Relaxed structures from a DFT study of the reaction SiH3SiH2* → SiH3* + SiH2* on Si-terminated IrSi(011) (axes b < a < c) precovered with 10.2 F per nm²

They can include metastable forms and reference structures, such as a clean host or a free molecule. Learned potentials proposed many of the starting structures, and made any amorphous part.

A slab (F16Ir48Si48), relaxed in rev-vdW-DF2 with the first 48 atoms held:
112
Lattice="13.176 0 0 -5.5698 11.9409 0 0 0 22.5" pbc="T T F"
Si 6.923 2.416 6
Si -0.296 2.818 6
Si 2.237 5.401 6
Si 8.194 5.803 6
Si -2.449 8.386 6
Si 3.507 8.788 6
Si 6.04 11.371 6
Si -1.179 11.774 6
Ir 0.398 0.6 6.788
Ir 4.62 2.107 6.788
Ir 8.888 3.585 6.788
Ir -0.066 5.092 6.788
Ir 4.201 6.571 6.788
Ir 8.423 8.078 6.788
Ir -0.485 9.556 6.788
Ir 3.737 11.063 6.788
Ir 6.696 0.194 7.05
Ir 10.963 1.672 7.05
Ir 2.009 3.179 7.05
Ir 6.277 4.657 7.05
Ir -2.677 6.164 7.05
Ir 1.59 7.643 7.05
Ir 5.812 9.15 7.05
Ir -3.096 10.628 7.05
Si 2.703 0.961 7.837
Si 8.66 1.364 7.837
Si 11.193 3.947 7.837
Si 3.973 4.349 7.837
Si 6.506 6.932 7.837
Si -0.713 7.334 7.837
Si 1.82 9.917 7.837
Si 7.777 10.319 7.837
Si 12.434 0.724 8.916
Si 5.215 1.126 8.916
Si 7.747 3.709 8.916
Si 0.528 4.111 8.916
Si 3.061 6.694 8.916
Si 9.018 7.096 8.916
Si -1.625 9.68 8.916
Si 4.331 10.082 8.916
Ir 10.131 0.415 9.704
Ir 1.222 1.894 9.704
Ir 5.444 3.401 9.704
Ir 9.712 4.879 9.704
Ir 0.758 6.386 9.704
Ir 5.025 7.864 9.704
Ir -3.929 9.371 9.704
Ir 0.339 10.849 9.704
Ir 7.476 1.496 9.85
Ir -2.267 11.879 9.847
Ir 11.793 2.936 9.917
Ir 7.154 5.975 9.907
Ir -1.869 7.435 9.866
Ir 2.413 8.918 9.946
Ir 6.62 10.484 9.879
Ir 2.863 4.519 9.989
Si 3.515 2.206 10.614
Si 2.58 11.245 10.604
Si 9.509 2.59 10.691
Si -1.18 5.228 10.71
Si 4.899 5.652 10.686
Si 7.293 8.312 10.719
Si -4.514 11.552 10.72
Si 0.035 8.743 10.791
Si 1.334 5.319 11.803
Si 3.814 7.99 11.847
Si -3.066 8.443 11.82
Si -0.038 1.976 11.902
Si 6.02 2.421 11.882
Si 8.622 5.048 11.925
Ir 6.672 0.162 12.346
Ir 2.043 3.094 12.335
Ir 10.793 1.55 12.53
Ir 6.237 4.792 12.455
Ir -2.524 6.121 12.456
Ir 1.439 7.611 12.486
Ir 4.123 1.347 12.647
Ir 8.291 2.793 12.649
Ir 3.54 5.679 12.567
Ir 8.098 7.303 12.621
Ir 5.819 8.88 12.595
Ir 3.379 10.323 12.618
Ir -0.549 4.224 12.734
Ir 7.561 11.771 12.717
Ir -0.971 8.79 12.841
Ir -3.195 10.709 12.832
Si 4.272 3.548 13.548
Si -0.793 11.04 13.47
Si 5.408 11.12 13.517
Si 8.673 0.574 13.606
Si 10.345 3.767 13.563
Si 5.993 6.789 13.902
Si 0.223 6.158 14.042
Si 8.89 8.948 14.141
Si 2.188 9.019 14.232
F 4.44 6.485 14.505
Si -3.627 11.819 14.897
F 2.708 1.277 15.094
F 4.385 3.614 15.14
F 10.183 3.957 15.146
F 1.309 5.553 15.075
F -0.832 6.818 15.069
F -3.239 8.26 15.142
F 7.765 9.525 15.135
F 5.444 11.152 15.123
F -0.761 11.391 15.05
F 0.407 0.346 15.159
F 8.56 0.674 15.2
F 1.096 9.685 15.19
F 6.717 6.774 15.337
F 3.26 8.54 15.313
F -3.268 10.953 16.176
